Simulation summary

B2GP-PLYP-D3(BJ)//ωB97X-D3(BJ) predicts that bond scission in a free Mo(CO)3 molecule to form Mo(CO)2 and CO (remark: not checked against measurements; a ground state's spin is unsure) has a bond dissociation energy D_0 of 2.77 eV.

r2SCAN-D4//ωB97X-D3(BJ) gives bond scission in a free Mo(CO)2(NH3) molecule to form Mo(CO)(NH3) and CO (remark: not checked against measurements; a ground state's spin is unsure) a bond dissociation energy D_0 of 2.08 eV.

r2SCAN-D4//ωB97X-D3(BJ) predicts that the gas-phase dissociation GeMe2Et → GeMe2 + C2H5 (remark: not checked against measurements; a structure keeps a stray imaginary mode) has a bond dissociation energy D_0 of 1.87 eV.

r2SCAN-D4//ωB97X-D3(BJ) gives the gas-phase diatomic BaCl dissociating to Ba + Cl (remark: not checked against measurements) a bond dissociation energy D_0 of 5.04 eV.

r2SCAN-D4//ωB97X-D3(BJ) gives the gas-phase dissociation SH(OiPr) → S(OiPr) + H (remark: not checked against measurements) a bond dissociation energy D_0 of 3.10 eV.

ωB97M-V//ωB97X-D3(BJ) predicts that the gas-phase dissociation RuCpMe → RuCp + CH3 (remark: not checked against measurements) has a bond dissociation energy D_0 of 2.88 eV.

ωB97M-V//ωB97X-D3(BJ) gives the gas-phase dissociation IO2 → IO + O (remark: not checked against measurements) a bond dissociation energy D_0 of 2.21 eV.

CCSD(T)//ωB97X-D3(BJ) gives cleavage of the SiCl(NH2)2–Cl bond in gas-phase SiCl2(NH2)2 (remark: not checked against measurements) a bond dissociation energy D_0 of 4.95 eV.

ωB97M-V//ωB97X-D3(BJ) predicts that the gas-phase dissociation RhCp(CO)(N2) → RhCp(N2) + CO (remark: not checked against measurements; a ground state's spin is unsure) has a bond dissociation energy D_0 of 2.00 eV.

B2GP-PLYP-D3(BJ)//ωB97X-D3(BJ) predicts that the gas-phase dissociation TaS2 → TaS + S (remark: not checked against measurements; a ground state's spin is unsure) has a bond dissociation energy D_0 of 5.40 eV.

CCSD(T)//ωB97X-D3(BJ) predicts that the gas-phase dissociation SbHCl2 → SbHCl + Cl (remark: not checked against measurements) has a bond dissociation energy D_0 of 3.27 eV.

ωB97M-V//ωB97X-D3(BJ) predicts that cleavage of the MoCl2–I bond in gas-phase MoCl2I (remark: not checked against measurements) has a bond dissociation energy D_0 of 2.49 eV.

PBE0-D3(BJ)//ωB97X-D3(BJ) gives the gas-phase dissociation Mo(PhEt) → Mo + PhEt (PhEt: ethylbenzene) (remark: not checked against measurements) a bond dissociation energy D_0 of 0.99 eV.

B2GP-PLYP-D3(BJ)//ωB97X-D3(BJ) predicts that the gas-phase dissociation SiF3(O2CH) → SiF2(O2CH) + F (remark: not checked against measurements) has a bond dissociation energy D_0 of 6.81 eV.

CCSD(T)//ωB97X-D3(BJ) gives the gas-phase dissociation BCl2(NMe3) → BCl2 + NMe3 (remark: not checked against measurements) a bond dissociation energy D_0 of 1.52 eV.

B2GP-PLYP-D3(BJ)//ωB97X-D3(BJ) gives cleavage of the ZrHCl2–H bond in gas-phase ZrH2Cl2 (remark: not checked against measurements) a bond dissociation energy D_0 of 2.92 eV.